Calculated properties

| Formula | System | Method | Remark | Thermodynamic charge-state transition energy (-3/-4) measured from the valence band top of 4H-SiC [eV] |
|---|---|---|---|---|
| C vacancy near the interface of SiO2 on 4H-SiC(11-20) | 0.8 Å into the 4H-SiC from interface 2, at a site bonded to 1 O + 3 Si | r2SCAN | one site in one model; one charge is only metastable; not converged with the cell's size; a charge may be bound only by the small cell; an unsure charge correction; the same calculation in HSE06 missed its lab check | 2.73 |